Computed values

Formula & Case & Method & Deformation energy of the surface [eV] & Deformation energy of the adsorbate [eV] & Interaction energy of the deformed adsorbate and surface [eV] & Nonlocal dispersion term of the adsorption energy [eV] & Zero-point energy change on adsorption [eV] & Highest harmonic wavenumber of the adsorbate [cm-1] \\
\hline
SnCl4 adsorbate on the (0001) surface of α-quartz SiO2 with a geminal silanol coverage of 9.7 per nm² & adsorbed as the whole molecule, 0.70 per square nanometre & r²SCAN+rVV10 & 0.25 & 0.32 & -1.22 & -0.38 & 0.02 & 380 \\